Relaxed structures from a DFT study of S at the coincidence interface of Cu(111) with Mo(110)

They can include metastable forms and reference structures, such as a clean host or a free molecule. Learned potentials proposed many of the starting structures, and made any amorphous part.

A periodic cell (Cu119Mo64S), relaxed in r2SCAN with the first 36 atoms held:
184
Lattice="0 8.7579 0 -12.641 0 0 0 0.8356 21.565" pbc="T T T"
Mo -6.315 2.21 18.606
Mo -3.156 2.21 18.606
Mo -12.635 2.297 18.583
Mo -9.477 2.297 18.583
Mo -7.895 4.444 18.608
Mo -4.735 4.381 18.596
Mo -1.576 4.444 18.608
Mo -11.056 4.502 18.569
Mo -6.315 6.589 18.606
Mo -3.156 6.589 18.606
Mo -12.635 6.676 18.583
Mo -9.477 6.676 18.583
Mo -7.895 8.823 18.608
Mo -4.735 8.76 18.596
Mo -1.576 8.823 18.608
Mo -11.056 8.881 18.569
Cu -12.337 0.943 20.82
Cu -9.775 0.943 20.82
Cu -4.735 1.408 20.832
Cu -11.056 3.079 20.787
Cu -12.337 5.322 20.82
Cu -9.775 5.322 20.82
Cu -4.735 5.787 20.832
Cu -11.056 7.458 20.787
Cu -7.267 1.236 20.907
Cu -2.204 1.236 20.907
Cu -8.517 3.266 20.888
Cu -0.954 3.266 20.888
Cu -6.01 3.55 20.863
Cu -3.46 3.55 20.863
Cu -7.267 5.615 20.907
Cu -2.204 5.615 20.907
Cu -8.517 7.645 20.888
Cu -0.954 7.645 20.888
Cu -6.01 7.929 20.863
Cu -3.46 7.929 20.863
Cu -12.326 1.734 1.341
Cu -9.786 1.735 1.343
Cu -11.057 3.909 1.327
Cu -12.327 6.111 1.341
Cu -9.784 6.114 1.346
Cu -11.055 8.287 1.324
Cu -7.24 1.837 1.402
Cu -2.234 1.835 1.397
Cu -4.738 1.888 1.388
Cu -8.51 3.971 1.375
Cu -0.962 3.968 1.373
Cu -5.984 4.065 1.401
Cu -3.491 4.063 1.399
Cu -7.238 6.216 1.404
Cu -2.234 6.212 1.396
Cu -4.736 6.265 1.387
Cu -8.51 8.349 1.378
Cu -0.961 8.349 1.372
Cu -5.984 8.444 1.396
Cu -3.491 8.443 1.396
Cu -11.055 1.043 3.394
Cu -8.526 1.072 3.43
Cu -0.947 1.068 3.424
Cu -12.322 3.238 3.405
Cu -9.791 3.243 3.403
Cu -11.056 5.423 3.395
Cu -8.524 5.45 3.431
Cu -0.949 5.444 3.427
Cu -12.319 7.616 3.398
Cu -9.792 7.621 3.406
Cu -2.217 7.654 3.442
Cu -5.996 1.106 3.468
Cu -3.481 1.107 3.466
Cu -7.259 3.284 3.455
Cu -4.737 3.299 3.474
Cu -2.216 3.28 3.452
Cu -5.992 5.485 3.474
Cu -3.479 5.482 3.472
Cu -7.257 7.662 3.456
Cu -4.739 7.679 3.467
Cu -12.304 0.317 5.464
Cu -9.799 0.324 5.477
Cu -2.199 0.337 5.487
Cu -7.27 0.359 5.516
Cu -4.738 0.381 5.535
Cu -11.049 2.507 5.466
Cu -8.534 2.529 5.489
Cu -0.928 2.52 5.48
Cu -6.003 2.565 5.532
Cu -3.467 2.561 5.529
Cu -12.304 4.7 5.464
Cu -9.798 4.701 5.477
Cu -7.265 4.739 5.518
Cu -2.197 4.731 5.516
Cu -4.731 4.757 5.543
Cu -11.054 6.884 5.47
Cu -8.537 6.907 5.49
Cu -5.998 6.943 5.536
Cu -3.472 6.945 5.522
Cu -0.929 6.901 5.474
Cu -12.285 1.74 7.541
Cu -9.799 1.747 7.547
Cu -2.167 1.787 7.509
Cu -8.549 3.977 7.546
Cu -0.9 3.956 7.519
Cu -12.309 6.119 7.547
Cu -9.811 6.124 7.55
Cu -2.193 6.223 7.548
Cu -0.909 8.341 7.527
Cu -8.552 8.355 7.549
Cu -7.278 1.84 7.566
Cu -4.737 1.891 7.598
Cu -11.055 3.92 7.566
Cu -6.001 4.075 7.597
Cu -3.454 4.052 7.59
Cu -7.284 6.224 7.566
Cu -4.734 6.268 7.602
Cu -11.051 8.294 7.561
Cu -6.007 8.449 7.592
Cu -3.469 8.446 7.587
Cu -0.881 0.96 9.58
Cu -8.505 1.052 9.609
Cu -7.271 3.409 9.629
Cu -8.523 5.437 9.605
Cu -0.979 5.373 9.594
Cu -7.262 7.786 9.624
Cu -2.196 7.767 9.613
Cu -11.039 0.865 9.685
Cu -3.414 1.347 9.653
Cu -5.998 1.363 9.687
Cu -12.308 3.086 9.671
Cu -9.759 3.114 9.655
Cu -4.77 3.601 9.729
Cu -11.059 5.24 9.689
Cu -6.017 5.735 9.686
Cu -3.504 5.796 9.685
Cu -12.332 7.433 9.668
Cu -9.773 7.494 9.652
Cu -4.736 8.005 9.722
S -2.305 3.447 9.881
Mo -7.89 2.237 11.909
Mo -1.574 2.228 11.884
Mo -11.04 2.296 11.923
Mo -6.304 4.394 11.937
Mo -12.591 4.492 11.945
Mo -9.455 4.466 11.908
Mo -7.883 6.617 11.907
Mo -4.731 6.581 11.94
Mo -1.545 6.641 11.911
Mo -11.028 6.676 11.919
Mo -12.619 8.846 11.902
Mo -9.461 8.845 11.911
Mo -6.308 8.774 11.927
Mo -3.146 8.777 11.929
Mo -4.739 2.178 11.967
Mo -3.147 4.435 11.954
Mo -6.308 2.226 14.146
Mo -3.144 2.23 14.142
Mo -12.626 2.265 14.129
Mo -9.466 2.268 14.13
Mo -7.887 4.435 14.137
Mo -1.566 4.435 14.138
Mo -11.049 4.468 14.128
Mo -9.466 6.645 14.134
Mo -6.309 6.608 14.149
Mo -12.628 6.657 14.139
Mo -11.048 8.845 14.132
Mo -7.887 8.815 14.139
Mo -1.566 8.821 14.133
Mo -4.735 4.415 14.159
Mo -3.149 6.609 14.151
Mo -4.726 8.782 14.154
Mo -4.73 2.218 16.389
Mo -11.049 2.285 16.366
Mo -7.889 2.25 16.382
Mo -1.567 2.253 16.378
Mo -6.31 4.417 16.387
Mo -3.147 4.419 16.386
Mo -12.629 4.465 16.371
Mo -9.466 4.463 16.373
Mo -7.888 6.631 16.38
Mo -4.728 6.598 16.39
Mo -1.57 6.633 16.38
Mo -11.05 6.663 16.368
Mo -12.63 8.845 16.373
Mo -9.468 8.842 16.372
Mo -6.309 8.797 16.386
Mo -3.145 8.8 16.387

A periodic cell (Cu119Mo64S), relaxed in r2SCAN with the first 36 atoms held:
184
Lattice="0 8.7579 0 -12.641 0 0 0 0.8356 21.565" pbc="T T T"
Mo -6.315 2.21 18.606
Mo -3.156 2.21 18.606
Mo -12.635 2.297 18.583
Mo -9.477 2.297 18.583
Mo -7.895 4.444 18.608
Mo -4.735 4.381 18.596
Mo -1.576 4.444 18.608
Mo -11.056 4.502 18.569
Mo -6.315 6.589 18.606
Mo -3.156 6.589 18.606
Mo -12.635 6.676 18.583
Mo -9.477 6.676 18.583
Mo -7.895 8.823 18.608
Mo -4.735 8.76 18.596
Mo -1.576 8.823 18.608
Mo -11.056 8.881 18.569
Cu -12.337 0.943 20.82
Cu -9.775 0.943 20.82
Cu -4.735 1.408 20.832
Cu -11.056 3.079 20.787
Cu -12.337 5.322 20.82
Cu -9.775 5.322 20.82
Cu -4.735 5.787 20.832
Cu -11.056 7.458 20.787
Cu -7.267 1.236 20.907
Cu -2.204 1.236 20.907
Cu -8.517 3.266 20.888
Cu -0.954 3.266 20.888
Cu -6.01 3.55 20.863
Cu -3.46 3.55 20.863
Cu -7.267 5.615 20.907
Cu -2.204 5.615 20.907
Cu -8.517 7.645 20.888
Cu -0.954 7.645 20.888
Cu -6.01 7.929 20.863
Cu -3.46 7.929 20.863
Cu -12.314 1.742 1.343
Cu -9.773 1.742 1.344
Cu -11.044 3.915 1.325
Cu -12.313 6.122 1.342
Cu -9.771 6.121 1.341
Cu -11.043 8.295 1.325
Cu -7.224 1.845 1.397
Cu -2.22 1.844 1.402
Cu -4.722 1.896 1.39
Cu -8.495 3.978 1.376
Cu -0.948 3.977 1.373
Cu -5.968 4.072 1.398
Cu -3.474 4.07 1.399
Cu -7.225 6.223 1.401
Cu -2.22 6.224 1.4
Cu -4.723 6.275 1.385
Cu -8.497 8.357 1.374
Cu -0.949 8.357 1.374
Cu -5.969 8.451 1.398
Cu -3.476 8.451 1.4
Cu -11.031 1.056 3.396
Cu -8.496 1.086 3.423
Cu -0.923 1.083 3.427
Cu -12.295 3.251 3.405
Cu -9.764 3.254 3.401
Cu -11.028 5.433 3.388
Cu -8.498 5.463 3.428
Cu -0.923 5.46 3.42
Cu -12.294 7.632 3.403
Cu -9.764 7.633 3.4
Cu -5.967 1.122 3.468
Cu -3.453 1.121 3.473
Cu -7.229 3.295 3.455
Cu -4.71 3.315 3.472
Cu -2.188 3.295 3.46
Cu -5.967 5.5 3.468
Cu -3.455 5.501 3.467
Cu -7.231 7.676 3.455
Cu -4.712 7.693 3.473
Cu -2.191 7.676 3.456
Cu -12.266 0.338 5.467
Cu -9.75 0.338 5.465
Cu -7.226 0.376 5.511
Cu -4.698 0.403 5.54
Cu -2.163 0.38 5.513
Cu -11.005 2.526 5.458
Cu -8.493 2.54 5.489
Cu -0.891 2.545 5.49
Cu -5.957 2.584 5.537
Cu -3.434 2.59 5.528
Cu -12.268 4.72 5.46
Cu -9.756 4.715 5.472
Cu -7.229 4.754 5.512
Cu -4.696 4.783 5.541
Cu -2.165 4.766 5.507
Cu -11.006 6.899 5.457
Cu -8.496 6.922 5.488
Cu -0.893 6.914 5.471
Cu -5.962 6.961 5.536
Cu -3.433 6.967 5.536
Cu -12.234 1.774 7.515
Cu -2.15 1.881 7.55
Cu -11.004 3.944 7.549
Cu -8.5 3.98 7.547
Cu -0.871 4.022 7.528
Cu -9.746 6.133 7.549
Cu -12.241 6.156 7.525
Cu -10.978 8.316 7.539
Cu -8.487 8.364 7.543
Cu -0.854 8.365 7.497
Cu -9.75 1.758 7.553
Cu -7.224 1.849 7.564
Cu -4.677 1.922 7.617
Cu -5.958 4.091 7.591
Cu -3.418 4.105 7.588
Cu -7.23 6.228 7.566
Cu -4.684 6.297 7.612
Cu -2.141 6.26 7.575
Cu -5.951 8.465 7.591
Cu -3.417 8.48 7.598
Cu -8.432 1.026 9.619
Cu -12.289 3.15 9.62
Cu -7.202 3.377 9.616
Cu -2.181 3.549 9.62
Cu -8.447 5.405 9.615
Cu -0.866 5.497 9.6
Cu -12.194 7.468 9.622
Cu -7.185 7.749 9.615
Cu -2.079 7.878 9.622
Cu -10.951 0.884 9.687
Cu -5.945 1.337 9.679
Cu -3.401 1.41 9.716
Cu -9.714 3.094 9.664
Cu -4.674 3.614 9.718
Cu -10.977 5.237 9.685
Cu -5.94 5.711 9.675
Cu -3.386 5.824 9.714
Cu -9.694 7.484 9.66
Cu -4.659 7.998 9.723
S -0.839 1.113 9.867
Mo -4.743 2.194 11.95
Mo -11.037 2.307 11.945
Mo -7.893 2.25 11.907
Mo -1.574 2.262 11.905
Mo -6.321 4.401 11.926
Mo -3.165 4.398 11.928
Mo -12.633 4.469 11.908
Mo -9.473 4.473 11.909
Mo -7.901 6.628 11.905
Mo -4.751 6.572 11.946
Mo -1.592 6.602 11.919
Mo -11.056 6.667 11.911
Mo -6.329 8.78 11.925
Mo -0.005 8.812 11.912
Mo -9.48 8.855 11.917
Mo -3.189 8.749 11.966
Mo -6.321 2.227 14.144
Mo -3.163 2.228 14.148
Mo -9.48 2.27 14.131
Mo -0.001 2.259 14.128
Mo -7.9 4.437 14.138
Mo -1.582 4.43 14.139
Mo -11.061 4.471 14.134
Mo -12.64 6.643 14.134
Mo -9.479 6.645 14.134
Mo -6.322 6.607 14.147
Mo -11.055 8.838 14.135
Mo -7.9 8.818 14.134
Mo -1.579 8.813 14.139
Mo -4.74 4.408 14.153
Mo -3.16 6.595 14.155
Mo -4.741 8.785 14.15
Mo -4.737 2.217 16.388
Mo -1.576 2.25 16.38
Mo -11.056 2.284 16.367
Mo -7.895 2.251 16.381
Mo -6.317 4.418 16.384
Mo -3.155 4.416 16.391
Mo -12.64 4.461 16.37
Mo -9.476 4.463 16.373
Mo -7.897 6.63 16.38
Mo -4.737 6.597 16.388
Mo -1.575 6.629 16.382
Mo -11.057 6.661 16.369
Mo -12.637 8.842 16.37
Mo -9.476 8.843 16.371
Mo -6.318 8.796 16.387
Mo -3.157 8.795 16.388

A periodic cell (Cu119Mo64S), relaxed in r2SCAN with the first 36 atoms held:
184
Lattice="0 8.7579 0 -12.641 0 0 0 0.8356 21.565" pbc="T T T"
Mo -6.315 2.21 18.606
Mo -3.156 2.21 18.606
Mo -12.635 2.297 18.583
Mo -9.477 2.297 18.583
Mo -7.895 4.444 18.608
Mo -4.735 4.381 18.596
Mo -1.576 4.444 18.608
Mo -11.056 4.502 18.569
Mo -6.315 6.589 18.606
Mo -3.156 6.589 18.606
Mo -12.635 6.676 18.583
Mo -9.477 6.676 18.583
Mo -7.895 8.823 18.608
Mo -4.735 8.76 18.596
Mo -1.576 8.823 18.608
Mo -11.056 8.881 18.569
Cu -12.337 0.943 20.82
Cu -9.775 0.943 20.82
Cu -4.735 1.408 20.832
Cu -11.056 3.079 20.787
Cu -12.337 5.322 20.82
Cu -9.775 5.322 20.82
Cu -4.735 5.787 20.832
Cu -11.056 7.458 20.787
Cu -7.267 1.236 20.907
Cu -2.204 1.236 20.907
Cu -8.517 3.266 20.888
Cu -0.954 3.266 20.888
Cu -6.01 3.55 20.863
Cu -3.46 3.55 20.863
Cu -7.267 5.615 20.907
Cu -2.204 5.615 20.907
Cu -8.517 7.645 20.888
Cu -0.954 7.645 20.888
Cu -6.01 7.929 20.863
Cu -3.46 7.929 20.863
Cu -12.322 1.742 1.34
Cu -9.782 1.744 1.345
Cu -11.052 3.917 1.325
Cu -12.322 6.122 1.343
Cu -9.779 6.121 1.34
Cu -11.051 8.296 1.326
Cu -7.233 1.848 1.399
Cu -2.23 1.844 1.4
Cu -4.734 1.897 1.388
Cu -8.505 3.98 1.376
Cu -0.956 3.977 1.373
Cu -5.978 4.073 1.4
Cu -3.486 4.072 1.4
Cu -7.233 6.226 1.401
Cu -2.232 6.223 1.397
Cu -4.733 6.276 1.388
Cu -8.505 8.358 1.377
Cu -0.957 8.357 1.373
Cu -5.978 8.454 1.399
Cu -3.485 8.451 1.4
Cu -11.045 1.051 3.394
Cu -8.511 1.083 3.424
Cu -0.942 1.077 3.425
Cu -12.311 3.25 3.4
Cu -9.778 3.253 3.401
Cu -11.043 5.434 3.392
Cu -8.512 5.462 3.428
Cu -0.941 5.459 3.422
Cu -12.31 7.624 3.402
Cu -9.779 7.627 3.401
Cu -5.985 1.124 3.471
Cu -3.476 1.12 3.467
Cu -7.247 3.296 3.457
Cu -4.728 3.315 3.477
Cu -2.21 3.292 3.453
Cu -5.984 5.5 3.47
Cu -3.472 5.499 3.471
Cu -7.246 7.676 3.457
Cu -4.73 7.694 3.475
Cu -2.21 7.669 3.453
Cu -12.293 0.317 5.443
Cu -11.019 2.531 5.438
Cu -9.76 0.327 5.463
Cu -7.247 0.374 5.514
Cu -4.725 0.402 5.542
Cu -2.21 0.37 5.5
Cu -8.519 2.541 5.492
Cu -5.986 2.584 5.539
Cu -3.46 2.589 5.537
Cu -0.935 2.553 5.462
Cu -12.296 4.737 5.454
Cu -9.78 4.718 5.472
Cu -7.249 4.752 5.516
Cu -4.724 4.783 5.544
Cu -2.19 4.76 5.509
Cu -11.031 6.908 5.473
Cu -8.512 6.914 5.489
Cu -0.924 6.929 5.485
Cu -5.986 6.964 5.541
Cu -3.463 6.96 5.535
S -12.298 1.79 7.512
Cu -0.921 4.04 7.538
Cu -12.277 6.156 7.548
Cu -8.522 8.362 7.547
Cu -0.902 8.367 7.545
Cu -9.771 1.759 7.562
Cu -7.259 1.852 7.569
Cu -4.719 1.92 7.614
Cu -2.204 1.871 7.575
Cu -11.017 3.97 7.554
Cu -8.528 3.983 7.553
Cu -5.983 4.09 7.597
Cu -3.446 4.104 7.604
Cu -9.775 6.138 7.554
Cu -7.256 6.228 7.571
Cu -4.715 6.299 7.617
Cu -2.175 6.253 7.57
Cu -11.01 8.299 7.578
Cu -5.982 8.469 7.599
Cu -3.446 8.476 7.599
Cu -8.476 1.034 9.615
Cu -0.923 1.063 9.638
Cu -7.221 3.384 9.624
Cu -2.185 3.42 9.643
Cu -8.476 5.415 9.62
Cu -0.929 5.439 9.604
Cu -7.226 7.758 9.622
Cu -2.17 7.794 9.623
Cu -5.975 1.329 9.683
Cu -3.429 1.348 9.694
Cu -12.299 3.124 9.656
Cu -9.717 3.111 9.69
Cu -4.704 3.584 9.723
Cu -11.021 5.252 9.692
Cu -5.975 5.707 9.685
Cu -3.433 5.736 9.699
Cu -12.308 7.487 9.676
Cu -9.74 7.478 9.667
Cu -4.705 7.96 9.722
Cu -10.995 0.851 9.762
Mo -7.888 2.248 11.914
Mo -4.731 2.186 11.946
Mo -1.569 2.236 11.91
Mo -11.048 2.305 11.933
Mo -6.31 4.391 11.932
Mo -3.158 4.391 11.941
Mo -12.628 4.467 11.896
Mo -9.469 4.481 11.923
Mo -7.891 6.625 11.91
Mo -4.734 6.566 11.949
Mo -1.574 6.613 11.908
Mo -11.048 6.676 11.926
Mo -12.631 8.843 11.921
Mo -6.313 8.773 11.928
Mo -3.155 8.761 11.937
Mo -9.467 8.851 11.921
Mo -6.315 2.224 14.146
Mo -3.154 2.221 14.15
Mo -12.636 2.269 14.13
Mo -9.47 2.272 14.137
Mo -7.894 4.438 14.14
Mo -1.572 4.434 14.135
Mo -11.056 4.471 14.134
Mo -12.636 6.644 14.132
Mo -9.473 6.65 14.137
Mo -6.315 6.602 14.146
Mo -3.151 6.599 14.149
Mo -11.052 8.847 14.135
Mo -7.892 8.816 14.139
Mo -1.574 8.81 14.137
Mo -4.732 4.402 14.153
Mo -4.734 8.782 14.151
Mo -4.732 2.215 16.387
Mo -11.053 2.284 16.366
Mo -7.893 2.251 16.38
Mo -1.573 2.251 16.38
Mo -6.313 4.416 16.385
Mo -3.15 4.415 16.387
Mo -12.635 4.463 16.372
Mo -9.472 4.465 16.373
Mo -7.892 6.631 16.382
Mo -4.733 6.595 16.387
Mo -1.573 6.629 16.382
Mo -11.054 6.663 16.368
Mo -12.634 8.842 16.371
Mo -9.472 8.843 16.373
Mo -6.313 8.794 16.386
Mo -3.152 8.795 16.387

A periodic cell (Cu120Mo64S), relaxed in r2SCAN with the first 36 atoms held:
185
Lattice="0 8.7579 0 -12.641 0 0 0 0.8356 21.565" pbc="T T T"
Mo -6.315 2.21 18.606
Mo -3.156 2.21 18.606
Mo -12.635 2.297 18.583
Mo -9.477 2.297 18.583
Mo -7.895 4.444 18.608
Mo -4.735 4.381 18.596
Mo -1.576 4.444 18.608
Mo -11.056 4.502 18.569
Mo -6.315 6.589 18.606
Mo -3.156 6.589 18.606
Mo -12.635 6.676 18.583
Mo -9.477 6.676 18.583
Mo -7.895 8.823 18.608
Mo -4.735 8.76 18.596
Mo -1.576 8.823 18.608
Mo -11.056 8.881 18.569
Cu -12.337 0.943 20.82
Cu -9.775 0.943 20.82
Cu -4.735 1.408 20.832
Cu -11.056 3.079 20.787
Cu -12.337 5.322 20.82
Cu -9.775 5.322 20.82
Cu -4.735 5.787 20.832
Cu -11.056 7.458 20.787
Cu -7.267 1.236 20.907
Cu -2.204 1.236 20.907
Cu -8.517 3.266 20.888
Cu -0.954 3.266 20.888
Cu -6.01 3.55 20.863
Cu -3.46 3.55 20.863
Cu -7.267 5.615 20.907
Cu -2.204 5.615 20.907
Cu -8.517 7.645 20.888
Cu -0.954 7.645 20.888
Cu -6.01 7.929 20.863
Cu -3.46 7.929 20.863
Cu -12.325 1.761 1.331
Cu -9.782 1.761 1.332
Cu -11.054 3.935 1.309
Cu -12.327 6.143 1.323
Cu -9.781 6.142 1.324
Cu -11.054 8.315 1.307
Cu -7.235 1.873 1.395
Cu -4.734 1.931 1.386
Cu -2.232 1.873 1.395
Cu -8.504 4 1.363
Cu -0.963 4.001 1.363
Cu -5.978 4.102 1.398
Cu -3.49 4.102 1.398
Cu -7.229 6.252 1.388
Cu -4.734 6.306 1.385
Cu -2.238 6.252 1.387
Cu -8.502 8.383 1.361
Cu -0.964 8.384 1.36
Cu -5.974 8.486 1.385
Cu -3.494 8.486 1.385
Cu -11.053 5.472 3.347
Cu -11.052 1.084 3.368
Cu -8.514 1.128 3.412
Cu -0.949 1.127 3.414
Cu -12.321 3.286 3.37
Cu -9.784 3.287 3.369
Cu -7.248 3.346 3.449
Cu -8.507 5.509 3.392
Cu -0.957 5.508 3.393
Cu -12.325 7.675 3.362
Cu -9.778 7.675 3.362
Cu -7.231 7.736 3.423
Cu -2.231 7.735 3.425
Cu -5.984 1.183 3.461
Cu -3.478 1.182 3.463
Cu -2.215 3.346 3.451
Cu -4.732 3.373 3.48
Cu -5.983 5.556 3.467
Cu -3.479 5.556 3.469
Cu -4.731 7.756 3.461
Cu -12.311 0.39 5.438
Cu -9.783 0.389 5.437
Cu -11.048 2.562 5.402
Cu -12.317 4.774 5.39
Cu -9.778 4.773 5.39
Cu -11.047 6.967 5.375
Cu -8.484 7.006 5.41
Cu -0.969 7.008 5.41
Cu -7.245 0.461 5.498
Cu -4.727 0.49 5.535
Cu -2.209 0.462 5.498
Cu -8.524 2.607 5.468
Cu -0.93 2.608 5.468
Cu -5.989 2.665 5.543
Cu -3.465 2.666 5.544
Cu -7.251 4.829 5.503
Cu -2.203 4.831 5.504
Cu -5.975 7.047 5.524
Cu -3.478 7.048 5.524
Cu -4.727 4.86 5.555
Cu -11.046 4.01 7.4
Cu -12.37 6.279 7.355
Cu -9.721 6.277 7.356
Cu -12.293 1.832 7.493
Cu -9.797 1.831 7.492
Cu -8.53 4.092 7.505
Cu -0.92 4.095 7.507
Cu -7.232 6.335 7.54
Cu -2.217 6.337 7.543
Cu -11.044 8.394 7.498
Cu -8.509 8.471 7.5
Cu -0.94 8.473 7.502
Cu -7.266 1.956 7.571
Cu -4.726 2.004 7.631
Cu -2.185 1.958 7.572
Cu -5.992 4.173 7.616
Cu -3.458 4.175 7.618
Cu -4.725 6.381 7.632
Cu -5.983 8.566 7.592
Cu -3.467 8.566 7.595
Cu -11.047 5.642 9.175
Cu -12.359 3.219 9.512
Cu -9.728 3.217 9.513
Cu -8.496 5.583 9.537
Cu -0.95 5.586 9.54
Cu -11.044 1.013 9.636
Cu -8.518 1.152 9.585
Cu -0.928 1.156 9.587
Cu -12.339 7.668 9.565
Cu -9.748 7.666 9.564
Cu -7.256 7.874 9.612
Cu -2.188 7.877 9.615
Cu -6.008 1.412 9.698
Cu -3.435 1.415 9.698
Cu -7.28 3.5 9.66
Cu -2.165 3.504 9.662
Cu -4.722 3.637 9.738
Cu -6.002 5.784 9.713
Cu -3.443 5.786 9.715
Cu -4.722 8.024 9.723
S -11.046 4.415 10.898
Mo -7.798 2.162 11.916
Mo -1.655 2.163 11.916
Mo -7.82 6.646 11.898
Mo -1.63 6.645 11.902
Mo -11.044 6.656 11.871
Mo -12.635 8.832 11.873
Mo -9.46 8.833 11.871
Mo -6.279 8.766 11.944
Mo -3.173 8.767 11.943
Mo -11.05 2.231 11.984
Mo -4.725 2.176 11.954
Mo -9.056 4.418 11.992
Mo -6.233 4.394 11.972
Mo -3.216 4.398 11.973
Mo -0.39 4.415 12
Mo -4.727 6.587 11.963
Mo -12.639 2.248 14.136
Mo -9.463 2.25 14.134
Mo -11.052 4.453 14.138
Mo -12.633 6.622 14.105
Mo -9.469 6.623 14.103
Mo -11.051 8.812 14.115
Mo -7.899 8.794 14.144
Mo -1.562 8.795 14.146
Mo -6.304 2.203 14.171
Mo -3.157 2.203 14.172
Mo -7.844 4.423 14.214
Mo -4.732 4.398 14.191
Mo -1.618 4.421 14.215
Mo -6.306 6.606 14.172
Mo -3.155 6.606 14.172
Mo -4.731 8.775 14.18
Mo -7.894 2.234 16.396
Mo -4.73 2.206 16.407
Mo -1.569 2.235 16.398
Mo -11.052 2.267 16.358
Mo -6.31 4.408 16.413
Mo -3.152 4.41 16.414
Mo -12.626 4.456 16.373
Mo -9.475 4.455 16.373
Mo -7.898 6.628 16.394
Mo -4.73 6.593 16.409
Mo -1.563 6.629 16.395
Mo -11.051 6.656 16.354
Mo -12.626 8.829 16.366
Mo -9.475 8.829 16.364
Mo -6.316 8.789 16.4
Mo -3.145 8.79 16.4
